Computed values

SiGeN2O (space group Cm), 2 + 2 superlattice; DFT-LDA; mean bond length at the Si site for 4-fold coordination 1.707 Å; mean bond length at the Ge site for 4-fold coordination 1.808 Å